Computed values

AlIn3Se4 [P1], P1 order with 50% unlike pairs / PBEsol+D3(BJ) (remark: doubtful: it includes the strain energy of another functional's geometry) / energy per atom referenced to the Cm atomic arrangement: -6.772 meV atom⁻¹